DFT results

OH-terminated amorphous SiO₂ (4.1 OH nm⁻²), band of the bend of SiH bonded to two Cl and O (mixed with the skeletal bend at SiH bonded to two Cl and O; the higher in wavenumber of 2 such; one mode per cell) at the reacting site before the step O-SiHCl2* + H2O → O-SiHCl(OH)* + HCl (earlier: SiHCl3 binds at O-H and loses Cl as HCl), A_cell = 1.5 nm²
functional: GGA-PBEsol
remark: not checked against measurements; one small patch, and a learned potential made the glass
IR band intensity per simulation cell (electric field along the surface normal): 7.7 km/mol

clean Si(111)-2×2 with adatoms, band of the Si-Si stretch of SiH3 bonded to Si (mixed with the motion of the slab's own bonds; 2 modes per cell) at the reacting site after the step Si2H6(g) → SiH3* + SiH3* (at an adatom and the nearest rest atom (bare Si and bare Si)), A_cell = 1.5 nm²
functional: GGA-PBEsol
remark: not checked against measurements; the product may have lower forms; less sure, as it couples to atoms that were held
IR band intensity per simulation cell (electric field along the surface normal): 5.1 km/mol